Computed values

aqueous-phase scission of the germanium–oxygen bond in Ge(OH)3-OGe(OH)3 (a molecular model for GeO2) by the F⁻ ion, 4 additional explicit water molecules, 1 M etchant, associative mechanism / r2SCAN-D4/SMD//B3LYP-D4 (remark: this method missed its lab check) / Gibbs energy of the reactant complex relative to the separated reactants (25 °C): -22.6 kJ/mol / Gibbs energy of the first transition state relative to the separated reactants (Ge-F forms, 25 °C): -7.3 kJ/mol / Gibbs energy of the first intermediate relative to the separated reactants (adduct, 25 °C): -23.7 kJ/mol / Gibbs energy of the second transition state relative to the separated reactants (H transfer, 25 °C): 21.7 kJ/mol / Gibbs energy of the second intermediate relative to the separated reactants (adduct, 25 °C): 25.6 kJ/mol / Gibbs energy of the third transition state relative to the separated reactants (Ge-O breaks and H transfer, 25 °C): 24.9 kJ/mol
gas-phase protolysis Pt(CH3)3Cp + HI → Pt(CH3)2CpI + CH4 / ωB97M-V//ωB97X-D3(BJ) (remark: this method missed its lab check on activation energies) / transition-state enthalpy at 298 K (relative to the separated reactants, singlet path, step 1 of 2): 93.1 kJ/mol
tantalum (Ta) (space group Im-3m), S_i diffusion, p(S2) = 1 bar, dilute-solution approximation, compound formation neglected / r2SCAN + harmonic transition-state theory (remark: not checked against measurements; beyond the dilute limit, so only a formal value) / log10 of the permeability in atoms/(m s) (100 °C): 14.5 / log10 of the permeability in atoms/(m s) (400 °C): 15.7 / log10 of the permeability in atoms/(m s) (800 °C): 16.3
reaction Ru(CH2CHCHCH2)(PhEt)* → Ru(CH2CHCHCH2)* + PhEt* on Ru(0001) precovered with 5.0 O per nm², 1.59 nm² cell, PhEt: ethylbenzene / harmonic transition-state theory on RPBE//rev-vdW-DF2 (remark: may be too fast, as any rise to the separated fragments isn't counted) / log10 of the reaction probability per collision from the gas (300 °C, if the layer doesn't block it): -11.5
elementary step SiHCl3* → SiCl3* + H* on the Co/Si-terminated CoSi(100) surface precovered by 3.2 Me-amd nm⁻², 1.56 nm² cell, Me-amd: N,N'-dimethylacetamidinate / harmonic transition-state theory on r2SCAN+rVV10//rev-vdW-DF2 (remark: the same calculation in rev-vdW-DF2 missed its lab check on clean surfaces' barriers; the layer has a lower arrangement that the search missed; a lower path may have been missed; the saddle is mainly another motion than the bond's breaking; the slab's lower magnetic state isn't used; may be too fast, as any rise to the separated fragments isn't counted) / log10 of the forward rate constant in s⁻¹ (200 °C): 6.5 / log10 of the forward rate constant in s⁻¹ (300 °C): 7.3 / log10 of the forward rate constant in s⁻¹ (400 °C): 7.9 / log10 of the reaction probability per collision from the gas (300 °C, if the layer doesn't block it): -3.8
zinc oxide (ZnO), nitrogen replacing oxygen complexed with tin replacing zinc, charge +1, Cs symmetry, atom: the defect's N, with 3 Zn and 1 Sn as neighbours / r2SCAN / single-atom (Einstein) wavenumber (stiffest axis, with all other atoms held): 688 cm-1 / single-atom (Einstein) wavenumber (middle axis, with all other atoms held): 543 cm-1 / single-atom (Einstein) wavenumber (softest axis, with all other atoms held): 533 cm-1
monoclinic hafnium oxide (space group P2_1/c), lithium replacing hafnium, charge -1, C1 symmetry, local vibrational mode: the only one, mainly a stretch of O-O / PBEsol at r2SCAN's lattice (remark: its lab check passed, but had no case like this; may lie within the host's longitudinal optical band) / harmonic wavenumber: 867 cm-1
clean W(110), band of the skeletal bend at C bonded to three C and Ru (the 2nd highest in wavenumber of 3 such; 2 modes per cell) at the reacting site after the step Ru(dmbd)(CO)3 → Ru(dmbd)(CO)2* + CO* (dmbd = 2,3-dimethylbutadiene), computational cell 1.1 nm² in area / r2SCAN+rVV10 (remark: such values missed their lab check in r2SCAN+rVV10; the product may have lower forms) / harmonic wavenumber (intensity-weighted mean): 490 cm-1 / harmonic wavenumber with D in place of H: 430 cm-1
amorphous Ga-Zn oxide (Ga:Zn = 1:2), Zn atom (bonded to 4 O; 2.42 Å from the defect) at an O vacancy holding two H (charge +2; as one H on metal and a hydroxyl; the missing O was bonded to 1 Ga and 3 Zn; nearest metals Zn at 1.7 Å, Zn at 2.0 Å, Zn at 2.9 Å, Ga at 3.0 Å and Zn at 3.1 Å) / HSE06 on r2SCAN geometries (remark: such values missed their lab check; a learned potential made the glass; includes a lasting rearrangement of the glass) / quadrupole coupling C_Q of ⁶⁷Zn: 40.1 MHz
monoclinic gallium oxide, germanium replacing gallium complexed with magnesium replacing gallium, charge +1, spin 1/2, on the Ga site with 4 O at a mean 1.84 Å and the Ga site with 6 O at a mean 2.00 Å, about C1 symmetry, nucleus: O with 3 Ga at 1.91 to 2.04 Å, 2.34 Å from the atom with the most spin / r2SCAN on HSE06 geometries (remark: in a test radical the isotropic part was over 25% off the all-electron value) / isotropic ¹⁷O hyperfine coupling a: -78.1 MHz / axial ¹⁷O hyperfine coupling b (A∥ = a + 2b): -59.8 MHz
θ-alumina, vacancy-assisted diffusion of substitutional chlorine on oxygen sites, path: the lowest for long-range travel along one line, charge +1 / DD-r2SCAN (remark: a rival form or path lies close; not checked against measurements) / migration volume (positive if pressure raises the barrier): 1.4 Å³ / slope of the migration barrier with tensile biaxial strain in the (001) plane: 1 meV/% / slope of the migration barrier with tensile strain under uniaxial stress along [100]: 139 meV/%
Sn-doped polar orthorhombic ZrO2 (Pca2₁) with Sn on 6.25% of cation sites, biaxially strained (0%) (001) film, one Zr30Sn2O64 special quasi-random supercell, monodomain state, direction 1 the long axis and direction 3 the polar axis, with P measured from fluorite / r2SCAN (remark: not checked against measurements) / piezoelectric constant d33,f of a clamped film (along its normal): -5.56 pm/V
bond cleavage in SiI3N(CH3)2* yielding N(CH3)2* and SiI3* on a hexagonal MoSi2(10-11) surface terminated by Si atoms / rev-vdW-DF2 (remark: this method missed its lab check) / activation barrier from the adsorbed reactant: 1.21 eV / energy of the transition state relative to the gas-phase reactant: 0.35 eV
gaseous InMe3(thf), name: trimethyl(tetrahydrofuran)indium / binary-encounter-Bethe (BEB) theory on G0W0 levels//ωB97X-D3(BJ) (remark: not checked against measurements) / total electron-impact ionization cross section at 70 eV: 27.5 Å² / total electron-impact ionization cross section at 100 eV: 26.8 Å² / total electron-impact ionization cross section at 200 eV: 21.5 Å² / total electron-impact ionization cross section at 500 eV: 12.7 Å² / total electron-impact ionization cross section at 1000 eV: 7.78 Å²
Ga at the Σ13 (431)[-111] symmetric tilt grain boundary in bcc Mo, substituting for Mo 2.3 Å from the boundary plane, one solute atom per 1.01 nm² / r2SCAN (remark: this method missed its lab check) / segregation energy from a substitutional site in bulk Mo (negative if bound): -0.14 eV
cyclo[CCCH2CHCCHCH2CH]* + O* → cyclo[CCCHCH2CHCCHCH]* + OH* on Pt(111) / harmonic transition-state theory on r2SCAN+rVV10//rev-vdW-DF2 (remark: the same calculation in rev-vdW-DF2 missed its lab check on barriers) / log10 of the forward rate constant in s⁻¹ (200 °C, per site at unit coverages): -2.7 / log10 of the forward rate constant in s⁻¹ (300 °C, per site at unit coverages): 0.1 / log10 of the forward rate constant in s⁻¹ (400 °C, per site at unit coverages): 2.1 / log10 of the backward rate constant in s⁻¹ (300 °C, per site at unit coverages): 0.7
hydroxylated m-ZrO2(-111) at a bridging OH coverage of 4.5 nm⁻², C atom (bonded to O and Ru; one of 2 alike) of intact adsorbed RuCpEt(CO)2, surface coverage 0.75 nm⁻² / PBEsol ΔSCF on r2SCAN+rVV10 geometries (remark: its lab check passed, but had no case like this) / core-level C 1s binding energy (from the vacuum level of the adsorbate-free surface, calibrated to one measured line): 292.34 eV
amorphous indium gallium zinc oxide with an atomic ratio of In:Ga:Zn = 4:1:1, In atom (bonded to 5 O; 2.70 Å from the defect) at interstitial H (charge -1; as a hydroxyl; nearest metals In at 2.6 Å, In at 2.7 Å, In at 2.7 Å, In at 2.7 Å and In at 2.7 Å) / HSE06 on r2SCAN geometries (remark: such values missed their lab check, which had only other elements; a learned potential made the glass; the structure isn't a minimum in HSE06; it may ionize in a larger cell; metals trap two of the electrons, and in HSE06 such forms are almost never as stable as charge +1) / quadrupole coupling C_Q of ¹¹⁵In: -178 MHz
Cr segregated at the Σ5 (210)[001] symmetric tilt grain boundary in fcc Cu, 1 solute atom per 0.86 nm² / r2SCAN (remark: this method missed its lab check) / segregation energy from a substitutional site in bulk Cu (negative if bound) (most stable site): -0.34 eV
a shorted capacitor of polar (Pca21) Hf0.5Zr0.5O2 (001) between RuAl(110) electrodes, 8 cation planes thick, ordered alloy, CsCl-type RuAl strained to fit the film, abrupt single-domain model, polarization counted from cubic fluorite, with 1/2 O added and 1/2 H added for each outermost cation at its top interface / LDA on r2SCAN+rVV10 geometries (remark: not checked against measurements) / difference between the polarities in the two interfaces' mean electron barrier (polarized up minus down): 0.08 eV / energy difference between the polarities (polarized up minus down): -0.18 J/m²
tetragonal (P42/nmc) ZrO2 with Ba on 3.12% of the cation sites and Mo on 3.12% of the cation sites, stress-free, one quasi-random Zr30BaMoO64 cell / r2SCAN (remark: not checked against measurements) / shortest edge of the pseudocubic cell: 5.119 Å / middle edge of the pseudocubic cell: 5.129 Å / longest edge of the pseudocubic cell: 5.273 Å
amorphous Ga-Zn oxide (Ga:Zn = 1:1), Zn atom (bonded to 4 O at 1.89 to 2.07 Å), defect-free, quenched sample 6 / r2SCAN (remark: such values missed their lab check; a learned potential made the glass) / quadrupole coupling C_Q of ⁶⁷Zn: -23.3 MHz / field-gradient asymmetry η: 0.20
zircon-type hafnium silicate, titanium replacing hafnium complexed with a vacant oxygen site, charge -2, spin 1, about Cs symmetry, nucleus: O with 1 Si at 1.61 Å, 1 Hf at 2.06 Å and 1 Ti at 2.27 Å, 2.27 Å from the atom with the most spin, mean of 2 alike / HSE06 / isotropic ¹⁷O hyperfine coupling a: -1.27 MHz / axial ¹⁷O hyperfine coupling b (A∥ = a + 2b): -1.23 MHz / quadrupole coupling eQVzz/h of ¹⁷O: -3.34 MHz / field-gradient asymmetry η: 0.53 / net spin on the atom (in its Voronoi cell): 0.029 electrons / net p spin on the atom (in its PAW sphere): 0.006 electrons
an antiparallel bilayer of CdI2-type ZnI2 in AbC AcB stacking, sites lettered from the bottom, anions in capitals / LDA (remark: not checked against measurements) / interlayer spacing between the facing atomic planes: 3.368 Å / electrostatic potential step (vacuum above minus below): 7.8 mV / interlayer shear mode of rigid layers: 13.4 cm-1 / interlayer breathing mode of rigid layers: 25.2 cm-1 / mean electrostatic potential at the upper layer's atoms minus the lower's: 9.3 mV